DFT results

crystal; system; functional; remark; binding energy with an adjacent hafnium vacancy, positive when binding is favorable [eV]
aluminum in place of an hafnium atom in amorphous Hf41Si11N48; mean across local environments, one per site; PBEsol on r2SCAN geometries; "not checked against measurements; a learned potential made the glass; some hops differ from the host atom's; sites were chosen for an easy hop of the host's atom"; -0.19